Calculated properties

| Crystal | Space group | Case | Theory | Remark | Lattice relaxation energy in charge state +1, starting from the relaxed structure of charge state 0 [eV] | HR factor, q = +1, starting at the q = 0 geometry | Accepting-mode phonon energy ħΩ for charge state +1, along the +1/0 configuration coordinate [meV] | Lattice relaxation energy in charge state 0, starting from the relaxed structure of charge state +1 [eV] | HR factor, q = 0, starting at the q = +1 geometry | Accepting-mode phonon energy ħΩ for charge state 0, along the +1/0 configuration coordinate [meV] |
|---|---|---|---|---|---|---|---|---|---|---|
| monoclinic HfO2 | P21/c | Si on Hf's site next to W on Hf's site, net spin 1 μB at charge +1 and 2 μB at charge 0, in a metastable form at charge 0 | r2SCAN | such values missed their lab check | 0.89 | 18 | 41 | 0.88 | 18 | 40 |